Simulation summary

| Formula | System | Theory | Remark | E_vac(with adsorbate) − E_vac(without adsorbate) [eV] |
|---|---|---|---|---|
| hydroxylated wurtzite ZnO(10-10), with 3.0 terminal OH, 3.0 bridging OH and 3.0 H2O per nm² | reacted acetic acid (split into C2H3O2 (on Zn) and H (on O)), coverage 0.75 per nm² | r²SCAN on r²SCAN+rVV10 geometries | other products may be lower | -0.07 |
| bare TiO₂ anatase (101) surface | intact adsorbed SiMe2(NMe2)2, 0.86 nm⁻² coverage | r²SCAN on r²SCAN+rVV10 geometries | - | -1.35 |
| Si0.5Ge0.5(100)-(2×1), with one H on each dimer atom | adsorbed product of the step Si-H* + Ti(OiPr)4 → Si-Ti(OiPr)3* + iPrOH, coverage 0.82 per nm² | r²SCAN on r²SCAN+rVV10 geometries | one random arrangement of the alloy; the product may have lower forms | -0.89 |
| bare β-Si3N4(0001) | reacted trisilylamine (split into H6NSi3 (on N and Si) and 3 × H (on Si)), coverage 0.67 per nm² | r²SCAN on r²SCAN+rVV10 geometries | the surface is metastable, as it has a lower form; other products may be lower | -0.56 |
| amorphous HfO₂ with 6.7 OH groups/nm² | adsorbed product of the step O-H* + ZrCp(NMe2)3 → O-Zr(C5H5)(NMe2)2* + HNMe2, 0.84 nm⁻² coverage | r²SCAN on r²SCAN+rVV10 geometries | one small patch, and a learned potential made the glass; the product may have lower forms | 0.04 |
| pristine GaN(10-10) | intact adsorbed AlEt3, 1.01 nm⁻² coverage | r²SCAN on r²SCAN+rVV10 geometries | at best metastable, as a reacted form is lower | -0.62 |
| clean α-Al₂O₃(1-102) surface | reacted HF (split into F (on Al) and H (on O)), 0.82 nm⁻² coverage | r²SCAN on r²SCAN+rVV10 geometries | other products may be lower | 0.30 |
| La₂O₃(0001) (hexagonal, hydroxylated, 10.0 OH/nm²) | adsorbed product of the step O-H* + AlMe2(OiPr) → O-AlMe(OiPr)* + CH4, 0.83 nm⁻² coverage | r²SCAN on r²SCAN+rVV10 geometries | one of several forms of this termination; the surface is metastable, as it has a lower form; the product may have lower forms | 0.39 |